DFT results

Crystal, Case, Functional, Remark, Result
"diffusion of Mg along the Cu(111)–α-quartz SiO2(0001) coincidence boundary, SiO2 being O-terminated", "lattices matched 4:1 by surface cells, in-plane rotation 0°, SiO2 lattice strained to fit by 2.8% and 2.8%", DFT (PBEsol), the same calculation in r2SCAN missed its lab check; an idealized interface; the defect probably lies lower away from the interface, total activation energy for diffusion along [-101] 1.89 eV
Cu diffusion along the coincidence interface of Rh(111) with β-Si3N4(0001), "matched at 25:3 surface cells, rotated by 30°, Si3N4 strained by 2% and 2%", r2SCAN meta-GGA, this method missed its lab check; an idealized interface, "total activation energy for diffusion along [-101] 2.80 eV; total activation energy for diffusion along [1-21] 2.80 eV; activation energy difference relative to bulk diffusion, along the easiest direction -0.64 eV; minimum Qgb plus segregation energy, relative to lattice diffusion -1.16 eV"
Si diffusion along the Σ5 (210)[001] symmetric tilt grain boundary in fcc Al, -, RPBE, the same calculation in r2SCAN missed its lab check, "total activation energy for diffusion along [001] 0.46 eV; total activation energy for diffusion along [1-20] 0.81 eV; activation energy difference relative to bulk diffusion, along the easiest direction -0.66 eV; minimum Qgb plus segregation energy, relative to lattice diffusion -0.94 eV"
N diffusion along the Σ9 (221)[1-10] STGB in fcc Cu, -, RPBE, the same calculation in r2SCAN missed its lab check, "total activation energy for diffusion along [1-10] 0.21 eV; total activation energy for diffusion along [11-4] 0.81 eV; activation energy difference relative to bulk diffusion, along the easiest direction -0.65 eV; minimum Qgb plus segregation energy, relative to lattice diffusion -1.04 eV"
In diffusion along the (10-11)[1-210] symmetric tilt grain boundary in hcp Ru, -, r2SCAN meta-GGA, this method missed its lab check, "total activation energy for diffusion along [1-210] 3.54 eV; total activation energy for diffusion along [10-1-2] 4.26 eV; activation energy difference relative to bulk diffusion, along the easiest direction -1.23 eV; minimum Qgb plus segregation energy, relative to lattice diffusion -1.58 eV"
"diffusion of F along the Ru(0001)–TiN(111) coincidence boundary, TiN being Ti-terminated", "lattices matched 16:13 by surface cells, in-plane rotation 13.9°, TiN lattice strained to fit by 0.3% and 0.3%", r2SCAN meta-GGA, this method missed its lab check; an idealized interface, "total activation energy for diffusion along [2-1-10] 2.04 eV; total activation energy for diffusion along [01-10] 2.04 eV; activation energy difference relative to bulk diffusion, along the easiest direction 0.10 eV; minimum Qgb plus segregation energy, relative to lattice diffusion -3.48 eV"
C diffusion along the Σ3 (111)[1-10] symmetric tilt grain boundary in fcc Ir, -, DFT (PBEsol), the same calculation in r2SCAN missed its lab check, "total activation energy for diffusion along [1-10] 1.41 eV; total activation energy for diffusion along [11-2] 1.41 eV; activation energy difference relative to bulk diffusion, along the easiest direction -0.32 eV; minimum Qgb plus segregation energy, relative to lattice diffusion -0.31 eV"
GB diffusion of Ni in the Σ5 (210)[001] symmetric tilt GB of fcc Rh, -, RPBE, the same calculation in r2SCAN missed its lab check, "total activation energy for diffusion along [001] 1.41 eV; total activation energy for diffusion along [1-20] 1.94 eV; activation energy difference relative to bulk diffusion, along the easiest direction -1.79 eV; minimum Qgb plus segregation energy, relative to lattice diffusion -1.98 eV"
in-plane F diffusion along the coincidence interface between Ir(111) and Si-terminated 3C-SiC(111), "lattices matched 4:3 by surface cells, in-plane rotation 30°, SiC lattice strained to fit by 1.9% and 1.9%", r2SCAN meta-GGA, this method missed its lab check; an idealized interface, "total activation energy for diffusion along [-101] 2.30 eV; total activation energy for diffusion along [1-21] 2.30 eV; activation energy difference relative to bulk diffusion, along the easiest direction -0.63 eV; minimum Qgb plus segregation energy, relative to lattice diffusion -3.25 eV"
O diffusion along the Σ5(310)[001] symmetric tilt GB in bcc Nb, -, DFT (PBEsol), the same calculation in r2SCAN missed its lab check, "total activation energy for diffusion along [001] 0.42 eV; total activation energy for diffusion along [1-30] 0.42 eV; activation energy difference relative to bulk diffusion, along the easiest direction -0.66 eV; minimum Qgb plus segregation energy, relative to lattice diffusion -0.87 eV"
"Zr transport along the coincidence interface of Cu(111) with α-Al2O3(0001), Al-terminated", "lattices matched 13:4 by surface cells, in-plane rotation 13.9°, Al2O3 lattice strained to fit by -4.2% and -4.2%", r2SCAN meta-GGA, "this method missed its lab check; an idealized interface; metastable, as the host can rebuild around the defect; the cell's two interfaces act on each other across the thin layer", "total activation energy for diffusion along [-101] 2.84 eV; total activation energy for diffusion along [1-21] 2.84 eV; activation energy difference relative to bulk diffusion, along the easiest direction 1.29 eV; minimum Qgb plus segregation energy, relative to lattice diffusion -1.65 eV"
Re migration in bulk Mo, -, r2SCAN meta-GGA, this method missed its lab check, "Ea (diffusion, incl. any defect formation) 4.57 eV"
in-plane Bi diffusion along the coincidence interface between Cu(111) and Si-terminated 3C-SiC(111), "lattices matched 13:9 by surface cells, in-plane rotation 13.9°, SiC lattice strained to fit by -1.4% and -1.4%", DFT (PBEsol), the same calculation in r2SCAN missed its lab check; an idealized interface, "total activation energy for diffusion along [-101] 1.77 eV; total activation energy for diffusion along [1-21] 1.77 eV; activation energy difference relative to bulk diffusion, along the easiest direction 0.21 eV; minimum Qgb plus segregation energy, relative to lattice diffusion -0.32 eV"
interfacial diffusion of Ag along the Ti-terminated Rh(111)–TiN(111) coincidence boundary, "lattices matched 16:13 by surface cells, in-plane rotation 13.9°, TiN lattice strained to fit by -0.4% and -0.4%", r2SCAN meta-GGA, "this method missed its lab check; an idealized interface; metastable, as the host can rebuild around the defect", "total activation energy for diffusion along [-101] 3.14 eV; total activation energy for diffusion along [1-21] 3.14 eV; activation energy difference relative to bulk diffusion, along the easiest direction -0.32 eV; minimum Qgb plus segregation energy, relative to lattice diffusion -0.67 eV"
Hf diffusion along the coincidence interface of Cu(111) with Ta-terminated WC-type TaN(0001), "matched at 4:3 surface cells, rotated by 30°, TaN strained by -0.6% and -0.6%", DFT (PBEsol), the same calculation in r2SCAN missed its lab check; an idealized interface; may depend on the cell's width, "total activation energy for diffusion along [-101] 1.05 eV; total activation energy for diffusion along [1-21] 1.05 eV; activation energy difference relative to bulk diffusion, along the easiest direction -0.69 eV; minimum Qgb plus segregation energy, relative to lattice diffusion -0.79 eV"
Si diffusion along the coincidence interface of Rh(111) with bcc Ta(110), "6:5 surface cells in registry, relative rotation 19.5°, tantalum strained by -0.4% and -2.4%", RPBE, "the same calculation in r2SCAN missed its lab check; an idealized interface; metastable, as the host can rebuild around the defect; may depend on the cell's width", "total activation energy for diffusion along [-101] 1.91 eV; total activation energy for diffusion along [1-21] 1.91 eV; activation energy difference relative to bulk diffusion, along the easiest direction -0.71 eV; minimum Qgb plus segregation energy, relative to lattice diffusion -0.80 eV"
Ir self-diffusion along the coincidence interface of Ir(111) with O-terminated α-quartz SiO2(0001), "lattices matched 13:4 by surface cells, in-plane rotation 13.9°, SiO2 lattice strained to fit by -0.4% and -0.4%", RPBE, "the same calculation in r2SCAN missed its lab check; an idealized interface; metastable, as the host can rebuild around the defect", "total activation energy for diffusion along [-101] 2.14 eV; total activation energy for diffusion along [1-21] 2.14 eV; activation energy difference relative to bulk diffusion, along the easiest direction -1.93 eV"
N diffusion along the Σ3 (112)[1-10] symmetric tilt grain boundary in bcc W, -, r2SCAN meta-GGA, this method missed its lab check, "total activation energy for diffusion along [1-10] 1.93 eV; total activation energy for diffusion along [11-1] 2.11 eV; activation energy difference relative to bulk diffusion, along the easiest direction 1.11 eV; minimum Qgb plus segregation energy, relative to lattice diffusion -0.73 eV"
Si self-diffusion along the Σ5 (310)[001] symmetric tilt grain boundary in diamond-cubic Si, defect charge state 0, HSE06 hybrid DFT, not checked against measurements, total activation energy for diffusion along [001] 3.50 eV; total activation energy for diffusion along [1-30] 3.36 eV
volume diffusion of Cl in fcc Au, -, RPBE, the same calculation in r2SCAN missed its lab check, "Ea (diffusion, incl. any defect formation) 0.68 eV"
Ti diffusion along the coincidence interface of Ru(0001) with Si-terminated 3C-SiC(111), "matched at 4:3 surface cells, rotated by 30°, SiC strained by 1.4% and 1.4%", r2SCAN meta-GGA, this method missed its lab check; an idealized interface, "total activation energy for diffusion along [2-1-10] 4.59 eV; total activation energy for diffusion along [01-10] 4.59 eV; activation energy difference relative to bulk diffusion, along the easiest direction -0.47 eV; minimum Qgb plus segregation energy, relative to lattice diffusion -1.43 eV"